Simulation summary

With r2SCAN+rVV10 shifted to the HSE06 gap, we obtain for C13H10BrNO (space group P21) an onset of direct absorption at 1 per μm of 3.23 eV, a calculated onset above band gap of 0.16 eV, an onset of direct absorption at 10 per μm of 3.23 eV, a direct absorption at 589 nm of 0.00 per μm and an efficiency of an ideal solar cell 0.5 μm thick by direct absorption of 2.5 %. Calculations on BrN3Pb (space group Pnma, #62) with r2SCAN shifted to the HSE06 gap yield an onset of direct absorption at 1 per μm of 3.85 eV, a calculated onset above band gap of 0.34 eV, an onset of direct absorption at 10 per μm of 3.97 eV, a direct absorption at 589 nm of 0.00 per μm and an efficiency of an ideal solar cell 0.5 μm thick by direct absorption of 0.1 %. Calculations on BiCl6InPb (space group P-31c, #163) with r2SCAN+rVV10 shifted to the HSE06 gap yield an onset of direct absorption at 1 per μm of 2.97 eV, a calculated onset above band gap of 0.08 eV, an onset of direct absorption at 10 per μm of 3.62 eV, a direct absorption at 589 nm of 0.00 per μm and an efficiency of an ideal solar cell 0.5 μm thick by direct absorption of 4.7 %. Calculations on 8H-cadmium diiodide (space group P3m1, #156) with r2SCAN shifted to the HSE06 gap+SOC yield an onset of direct absorption at 1 per μm of 3.39 eV, a calculated onset above band gap of 0.47 eV, an onset of direct absorption at 10 per μm of 3.90 eV, a direct absorption at 589 nm of 0.00 per μm and an efficiency of an ideal solar cell 0.5 μm thick by direct absorption of 1.7 %. Calculations on Ba2N4RbRe (space group Pmn21, #31) with r2SCAN shifted to the HSE06 gap yield an onset of direct absorption at 1 per μm of 3.38 eV, a calculated onset above band gap of 0.21 eV, an onset of direct absorption at 10 per μm of 3.98 eV, a direct absorption at 589 nm of 0.00 per μm and an efficiency of an ideal solar cell 0.5 μm thick by direct absorption of 1.9 %. With r2SCAN shifted to the HSE06 gap+SOC, we obtain for Cs2F8U (space group Imm2, #44) an onset of direct absorption at 1 per μm of 4.11 eV, a calculated onset above band gap of 0.01 eV, an onset of direct absorption at 10 per μm of 4.50 eV, a direct absorption at 589 nm of 0.00 per μm and an efficiency of an ideal solar cell 0.5 μm thick by direct absorption of 0.0 %. With r2SCAN shifted to the HSE06 gap, we obtain for HNa3O2 (space group Ima2, #46) an onset of direct absorption at 1 per μm of 2.82 eV, a calculated onset above band gap of 0.07 eV, an onset of direct absorption at 10 per μm of 3.47 eV, a direct absorption at 589 nm of 0.00 per μm and an efficiency of an ideal solar cell 0.5 μm thick by direct absorption of 6.5 %. Calculations on tetralithium silicate (space group Cmcm, #63) with r2SCAN shifted to the HSE06 gap yield an onset of direct absorption at 1 per μm of 7.68 eV, a calculated onset above band gap of 0.33 eV, an onset of direct absorption at 10 per μm of 8.39 eV, a direct absorption at 589 nm of 0.00 per μm and an efficiency of an ideal solar cell 0.5 μm thick by direct absorption of 0.0 %. With r2SCAN shifted to the HSE06 gap, we obtain for O5PdPm2Ra (space group P4/mbm, #127) (remark: 4f levels left out) an onset of direct absorption at 1 per μm of 4.08 eV, a calculated onset above band gap of 0.11 eV, an onset of direct absorption at 10 per μm of 4.18 eV, a direct absorption at 589 nm of 0.00 per μm and an efficiency of an ideal solar cell 0.5 μm thick by direct absorption of 0.0 %. With r2SCAN shifted to the HSE06 gap+SOC, we obtain for Br9O4Pb8Tl (space group P4/n, #85) an onset of direct absorption at 1 per μm of 3.40 eV, a calculated onset above band gap of 0.16 eV, an onset of direct absorption at 10 per μm of 3.64 eV, a direct absorption at 589 nm of 0.00 per μm and an efficiency of an ideal solar cell 0.5 μm thick by direct absorption of 1.8 %. With r2SCAN+rVV10 shifted to the HSE06 gap, we obtain for F2MnN2 (space group C2/m, #12) an onset of direct absorption at 1 per μm of 5.39 eV, a calculated onset above band gap of 0.35 eV, an onset of direct absorption at 10 per μm of 9.34 eV, a direct absorption at 589 nm of 0.00 per μm and an efficiency of an ideal solar cell 0.5 μm thick by direct absorption of 0.0 %. Calculations on Cs(C2HO4)(C2H2O4)·2H2O (space group P-1, #2) with r2SCAN+rVV10 shifted to the HSE06 gap yield an onset of direct absorption at 1 per μm of 5.14 eV, a calculated onset above band gap of 0.27 eV, an onset of direct absorption at 10 per μm of 6.35 eV, a direct absorption at 589 nm of 0.00 per μm and an efficiency of an ideal solar cell 0.5 μm thick by direct absorption of 0.0 %.